{"formula": "tetragonal IrV", "case": "(001) biaxial strain, ε_∥ = +1.5%, ε_⊥ = 0", "xc": "PBEsol", "remark": "without LO-TO splitting", "ω_max(Γ) [cm⁻¹]": 228}